gaseous NF2Cl by PBE0-D3(BJ) => N-F distance (centre to ligand) 1.370 Å, N-Cl distance (centre to ligand) 1.753 Å, intrinsic atomic orbital charge on the central N 0.29 e, Bader charge on the central N 0.52 e
gaseous NF⁻, doublet, anion of: nitrogen monofluoride by ωB97X-D3(BJ) => N-F distance 1.477 Å